Calculated properties

Task: estimate the LDA result for rhombohedral Cl₆IRb in R3̄m.
Answer: photon energy at which the absorption coefficient reaches 10 μm⁻¹ 2.091 eV, reflectivity R(λ = 589 nm) 33.39 %, refractive index at a wavelength of 589 nm 3.659, extinction coefficient at 589 nm 0.514, refractive index at a wavelength of 193 nm 1.427 and extinction coefficient at 193 nm 0.072

Q: What does r2SCAN give for BiAlO3 in R3m?
A: The photon energy at which the absorption coefficient reaches 10 μm⁻¹ is 3.940 eV, the reflectivity R(λ = 589 nm) is 17.29 %, the refractive index at a wavelength of 589 nm is 2.424, the extinction coefficient at 589 nm is 0.000, the refractive index at a wavelength of 193 nm is 2.552 and the extinction coefficient at 193 nm is 1.637.

Task: estimate the HSE12s result for WSBr4 in P-1 (on the lattice of WSCl4).
Answer: photon energy at which the absorption coefficient reaches 10 μm⁻¹ 2.118 eV, reflectivity R(λ = 589 nm) 33.94 %, refractive index at a wavelength of 589 nm 3.741, extinction coefficient at 589 nm 0.418, refractive index at a wavelength of 193 nm 1.742 and extinction coefficient at 193 nm 0.987

Task: estimate the r2SCAN result for rhombohedral O₆Sc₃Y in R3̄.
Answer: photon energy at which the absorption coefficient reaches 10 μm⁻¹ 4.986 eV, reflectivity R(λ = 589 nm) 12.12 %, refractive index at a wavelength of 589 nm 2.068, extinction coefficient at 589 nm 0.000 and refractive index at a wavelength of 193 nm 2.521